Simulation summary

Task: estimate the DFT-PBEsol result for the band of the symmetric N-C stretch of CH3 bonded to N (3 modes per cell) at the reacting site after the step Zn-O-H* + Hf(NMe2)4 → Zn-O-Hf(NMe2)3* + HNMe2 (earlier: ZnMe2 binds at O-H and loses Me as CH4, then H2O replaces the grafted group's Me with OH, releasing CH4) on α-cristobalite SiO2(101) with 4.9 single silanols per nm² (1.6 nm² cell) (remark: not checked against measurements; the product may have lower forms).
Answer: absolute IR intensity A per cell (E-field perpendicular to the surface) 15 km/mol